Within r²SCAN+rVV10, AlEt3 adsorbed on Si(100)-(2×1), with one Cl on each dimer atom (coverage 0.85 per nm², intact) (remark: not checked against measurements; counts from the monomer, though the vapour can be largely dimers; at best metastable, as a reacted form is lower in r2SCAN+rVV10) is found to have an adsorption energy (negative if bound) of -0.56 eV.

Tetrakis(ethylmethylamido)hafnium adsorbed on a full inhibitor layer of trimethoxy(propyl)silane (bound by Si(nPr)(OMe)3 + H* → SiC5H13O2* + CH4O; 2.8 per nm²), less one molecule per cell, on amorphous SiO2 with 4.1 OH/nm² (1.45 nm² cell) was studied in r²SCAN+rVV10 (remark: not checked against measurements; crowded by its periodic images; one patch of a glass that a learned potential made; the slab has a lower form), where its molecular adsorption energy (negative if bound) equals -1.20 eV.

An O atom (bonded to 2 In and 2 Ga at 1.87 to 2.59 Å) in low-density a-InGaZnO4 model with ρ = 5.53 g·cm⁻³ (defect-free, quenched sample 4) was studied in r²SCAN with semicore states (remark: such values missed their lab check; a learned potential made the glass), where its quadrupole coupling C_Q of ¹⁷O equals -2.39 MHz.

Within harmonic transition-state theory on RPBE//rev-vdW-DF2, the reaction Ru(dmbd)(CO)2* → Ru(CO)2* + dmbd* on Ru(0001) (dmbd: 2,3-dimethylbutadiene) (remark: an earlier saddle may be higher; only an estimate, as no saddle converged) is found to have a log10 of the forward rate constant in s⁻¹ (200 °C) of 0.5, a log10 of the forward rate constant in s⁻¹ (300 °C) of 2.9, a log10 of the forward rate constant in s⁻¹ (400 °C) of 4.7 and a log10 of the backward rate constant in s⁻¹ (300 °C, per site at unit coverages) of 5.8.